| Crystal | Space group | Case | Functional | Remark | Result |
|---|---|---|---|---|---|
| reaction SiCl* + H* → HCl* + Si* on Si-terminated ZrSi2(021) (axes c < a < b) | - | - | RPBE//rev-vdW-DF2 | - | reaction barrier referenced to the separately adsorbed reactants 1.87 eV |
| InGaZnO4 | P2/m | hafnium substitutional on indium adjacent to an aluminum substitutional on gallium, row-ordered Ga/Zn, charge state +1, at the In site coordinated by 6 O (2.17–2.23 Å) | r2SCAN | such values missed their lab check | initial-state O 1s BE shift vs. pristine bulk (one atom, 1.2 Å from defect center) 0.15 eV; initial-state O 1s BE shift vs. pristine bulk (one atom, 1.3 Å from defect center) 0.20 eV; initial-state chemical shift of the O 1s binding energy with respect to the defect-free host, averaged over 2 atoms located 2.7 Å from the center of the defect 0.26 eV; initial-state chemical shift of the O 1s binding energy with respect to the defect-free host, averaged over 2 atoms located 2.8 Å from the center of the defect 0.08 eV; initial-state chemical shift of the O 1s binding energy with respect to the defect-free host, averaged over 2 atoms located 3.0 Å from the center of the defect 0.27 eV; initial-state O 1s BE shift vs. pristine bulk (one atom, 3.4 Å from defect center) 0.68 eV |
| amorphous mixed oxide of indium, gallium and zinc in the atomic proportions 5:1:3 | - | Zn atom (bonded to 4 O at 1.91 to 2.10 Å), quenched structure 2, no defects | LAK on r²SCAN geometries | such values missed their lab check; a learned potential made the glass; the sign means little, as η is near 1 | QCC C_Q for Zn-67 -19.9 MHz |
| Cl-terminated Si0.5Ge0.5(100)-(2×1) (one Cl per dimer atom) | - | one impact of a neutral 25 eV Ar atom, incident along the normal, on a line that passes 0.53 Å from Cl 2.0 Å above the top and 1.22 Å from Ge at the top, slab at 0 K | r²SCAN molecular dynamics | not checked against measurements; one trajectory, not a mean | reflected Ar kinetic energy 3.65 eV; energy ratio E_1/E_0 of the scattered Ar projectile 14.6 %; final polar angle of the scattered Ar atom relative to the surface normal 48 deg; deflection angle of the reflected Ar from its incoming direction 132 deg |
| β-Si3N4(0001) terminated with 6.0 Cl/nm² and 6.0 NH/nm² | - | reaction Cl* + aniline → NHPh* + HCl, cell footprint 1.50 nm² | optB88-vdW//r²SCAN+rVV10 | r2SCAN+rVV10 missed its lab check on barriers | energy barrier with respect to the adsorbed state 1.69 eV; saddle-point energy relative to the isolated reactants 1.18 eV |
| corundum (Al2O3) | - | oxygen-site vacancy adjacent to a carbon substitutional on aluminum, charge 0, spin 1/2, about C1 symmetry, nucleus: O with 3 Al at 1.76 to 1.84 Å, 2.75 Å from the atom with the most spin | HSE06 | this charge is never the stable one | ¹⁷O HFC principal value A_ii (lowest in magnitude) -6.58 MHz; ¹⁷O HFC principal value A_ii (second largest in magnitude) -6.90 MHz; principal component of A(¹⁷O) with the largest absolute value -16.3 MHz; core contribution to the ¹⁷O Fermi contact term 2.19 MHz |
| the gas-phase dissociative electron attachment e⁻ + Pd(PMe3) → Pd⁻ + PMe3 | - | - | PBE0-D3(BJ)//ωB97X-D3(BJ) | not checked against measurements | 0 K thermochemical threshold energy 1.53 eV |
| Cu2TiAl | Fm-3m | - | PBEsol | not checked against measurements | squared free-carrier (Drude) plasma energy 22.5 eV² |